First-principles data

orthorhombic Hf3AlN (001)/bcc Ta (110); r2SCAN+rVV10; separation work 3.85 J m⁻²; shortest interfacial contact distance 2.64 Å; ΔΦ (Hf3AlN relative to Ta) -1.01 eV